formula; system; functional; remark; O K-edge XANES peak height (absolute cross section, peak 1 of 3) [Mb]; O K-edge absorption cross section at the 2nd of 3 peaks [Mb]; absolute height of the 3rd of 3 oxygen K-edge absorption peaks [Mb]
amorphous InGaZnO4; O atom (neighbours Zn at 1.94 Å (which has 4 O), Zn at 1.95 Å (4 O), In at 2.11 Å (5 O), Zn at 2.33 Å (5 O)), defect-free, quenched sample 1, 1 eV broadening, energy scale calibrated to ZnO's measured peak; r²SCAN with half a core hole; "not checked against measurements; a learned potential made the glass"; 1.31; 0.55; 0.44